With LDA, we obtain for the (10-10) surface of Ga2AlAs3 in P31m (12.0 Å film) an electron affinity (EA) of 4.22 eV.

Calculations on In3 N5 Sc2(11-20) surface in R3m (5.2 Å thick) with HISS yield an electron affinity (EA) of 3.24 eV.

With r2SCAN+SOC, we obtain for rock-salt strontium polonide(001) surface (6.8 Å thick) an electron affinity (EA) of 2.37 eV.

Calculations on the (100) surface of SrIn2I4 in C2/m (6.1 Å film) with PBEsol+D3(BJ) yield an electron affinity (EA) of 3.24 eV.

Calculations on Ni1 O4 Ta1(110) surface in I4₁md (11.6 Å thick) with HISS yield an electron affinity (EA) of 6.96 eV.

With r2SCAN, we obtain for tribarium tungstate(010) surface in C2/m (12.1 Å thick) an electron affinity (EA) of 1.66 eV.

Calculations on Cs2 Pb1 Sn2 Te4(010) surface in C2/m (8.8 Å thick) with PBEsol yield an electron affinity (EA) of 3.59 eV.

Calculations on Cd1 Hg2 Se5 Zn2(100) surface in I-4m2 (4.2 Å thick) with r2SCAN yield an electron affinity (EA) of 3.84 eV.

With HSE12, we obtain for the (010) surface of SrZnO2 in Pnma (8.3 Å film) an electron affinity (EA) of 1.89 eV.

With r2SCAN, we obtain for Hg2 Te3 Zn1(010) surface in Cc (13.5 Å thick) an electron affinity (EA) of 4.24 eV.

With PBEsol, we obtain for Cs4 Ir1 O4(010) surface in C2/m (13.3 Å thick) an electron affinity (EA) of 2.71 eV.

Calculations on indium(III) sulfide(11-20) surface in R-3c (13.1 Å thick) with HSE06 yield an electron affinity (EA) of 5.48 eV.